NbMoS4 (R3m), 1 + 1 superlattice
functional: GFN1-xTB (tight binding)
density of states within about 0.4 eV of the Fermi level: 0.454 states/eV per atom

Hf4V (C2/m)
functional: r²SCAN
density of states within about 0.4 eV of the Fermi level: 0.834 states/eV per atom
spin polarisation near the Fermi level: -10.28 %
largest spin moment on one atom: 2.106 μB

Sc2C (P-3m1)
functional: r²SCAN
density of states within about 0.4 eV of the Fermi level: 0.739 states/eV per atom

TaNbMn2Ni4 (P4/nmm), 2 + 2 superlattice
functional: r²SCAN
density of states within about 0.4 eV of the Fermi level: 0.659 states/eV per atom
spin polarisation near the Fermi level: -48.09 %
largest spin moment on one atom: 3.040 μB